Computed values

Task: estimate the rev-vdW-DF2 result for the band of the O-H stretch of hydrogen-bonded OH bonded to Si (the 2nd highest in wavenumber of 3 such; one mode per cell) at the reacting site after the step O-H* + Si(nPr)(OMe)3 → O-Si(nPr)(OMe)2* + MeOH on low-cristobalite SiO₂(101) (single-silanol coverage: 4.9 nm⁻²) (slab model with a cell area of 1.6 nm²) (remark: the product may have lower forms).
Answer: avg. bond length (stretching bonds) 0.985 Å